Calculated properties

PBE run on anatase-type ZrO2(001) slab, 10.8 Å film finished: electron affinity = 2.78 eV [experiment: ZrO2 (phase not stated): electron affinity = 2.07 eV]
r2SCAN+D3(BJ) run on trigonal Nb2WCN2 (P3m1), neutral point defect V_Nb (next to 3 C and 3 N), 24-atom cell finished: density of states within about 0.4 eV of the Fermi level = 0.193 states/eV per atom
PBE+D3(BJ) run on tetragonal Ba2SrPbO (P4/mmm) (remark: doubtful: the cell and its end members may not have kept one structure) finished: energy of mixing from Ba3PbO and Sr3PbO in the Pm-3m structure = 17.61 meV/atom
PET-OMat-S (machine-learned potential) run on orthorhombic ordered Mg0.8Cd0.2O(010) slab (Immm), 6.5 Å film finished: surface energy = 0.68 J/m²